Computed values

r²SCAN+rVV10 run on Sr3Cd2Sb2F4 [No. 139] finished: G-modulus = 30 GPa, modulus of elasticity = 75 GPa
r²SCAN+rVV10 with HSE06 band edges run on Pnma YF3(010) on P42/nmc HfO2(100) finished: VBM of YF3 relative to HfO2 = -2.45 eV, CBM of YF3 relative to HfO2 = 1.56 eV